Calculated properties

Calculations on Zn₃Ag₄ (I4/mmm) with r2SCAN (remark: doubtful: it relaxed to a cell whose proportions differ from the given one's by over 8%; without LO-TO splitting) yield a highest phonon wavenumber at q = 0 (without LO–TO splitting) of 170 cm-1.
With PBEsol, we obtain for Pd6AuZn2 (Fmmm) (remark: without LO-TO splitting) a highest phonon wavenumber at q = 0 (without LO–TO splitting) of 208 cm-1.